- Li2CuAs [P63/mmc], electrons: r2SCAN + spin-orbit coupling (remark: The undoped crystal's own electrons and holes change the coefficient by 10 μV/K or more up to 10²⁰ per cm³ at 300 K, up to 10²⁰ at 600 K and up to 10²¹ at 900 K, and the second set's often at heavier doping and lower temperature too. Those values, of which some even have their sign reversed, hang on the overlap, and on giving electrons and holes the same relaxation time. r2SCAN can close a real gap. HSE06 gives these bands no gap) Seebeck coefficient at 900 K (doping 1e+18 per cm³) 39 μV/K, Seebeck coefficient at 900 K (doping 1e+19 per cm³) 39 μV/K, Seebeck coefficient at 900 K (doping 1e+20 per cm³) 37 μV/K, Seebeck coefficient at 900 K (doping 1e+21 per cm³) -21 μV/K
- Cs2NaInF6 [#225], holes: r2SCAN + spin-orbit coupling (remark: The holes are so heavy that they may hop rather than move in bands, which the calculation assumes) Seebeck coefficient at 900 K (doping 1e+18 per cm³) 967 μV/K, Seebeck coefficient at 900 K (doping 1e+19 per cm³) 769 μV/K, Seebeck coefficient at 900 K (doping 1e+20 per cm³) 570 μV/K, Seebeck coefficient at 900 K (doping 1e+21 per cm³) 373 μV/K
- HfNi3 [#166], electrons: HSE06 + spin-orbit coupling Seebeck coefficient at 900 K (doping 1e+18 per cm³) 5 μV/K, Seebeck coefficient at 900 K (doping 1e+19 per cm³) 5 μV/K, Seebeck coefficient at 900 K (doping 1e+20 per cm³) 4 μV/K, Seebeck coefficient at 900 K (doping 1e+21 per cm³) 0 μV/K
- La2ZnPtO6 [P21/c], holes: r2SCAN + spin-orbit coupling Seebeck coefficient at 900 K (doping 1e+18 per cm³) 745 μV/K, Seebeck coefficient at 900 K (doping 1e+19 per cm³) 547 μV/K, Seebeck coefficient at 900 K (doping 1e+20 per cm³) 349 μV/K, Seebeck coefficient at 900 K (doping 1e+21 per cm³) 157 μV/K
- CuAuAl2Te4 [#82], electrons: r2SCAN + spin-orbit coupling Seebeck coefficient at 900 K (doping 1e+18 per cm³) -449 μV/K, Seebeck coefficient at 900 K (doping 1e+19 per cm³) -277 μV/K, Seebeck coefficient at 900 K (doping 1e+20 per cm³) -193 μV/K
- Mg3ZnSe4 [#215], holes: r2SCAN + spin-orbit coupling Seebeck coefficient at 900 K (doping 1e+18 per cm³) 748 μV/K, Seebeck coefficient at 900 K (doping 1e+19 per cm³) 550 μV/K, Seebeck coefficient at 900 K (doping 1e+20 per cm³) 354 μV/K, Seebeck coefficient at 900 K (doping 1e+21 per cm³) 176 μV/K
- TlIn3S5 [#12], electrons: HSE06 + spin-orbit coupling Seebeck coefficient at 900 K (doping 1e+18 per cm³) -692 μV/K, Seebeck coefficient at 900 K (doping 1e+19 per cm³) -494 μV/K, Seebeck coefficient at 900 K (doping 1e+20 per cm³) -300 μV/K, Seebeck coefficient at 900 K (doping 1e+21 per cm³) -128 μV/K
- Sr6TeSe3S2 [#12], electrons: r2SCAN + spin-orbit coupling Seebeck coefficient at 900 K (doping 1e+18 per cm³) -634 μV/K, Seebeck coefficient at 900 K (doping 1e+19 per cm³) -436 μV/K, Seebeck coefficient at 900 K (doping 1e+20 per cm³) -242 μV/K, Seebeck coefficient at 900 K (doping 1e+21 per cm³) -81 μV/K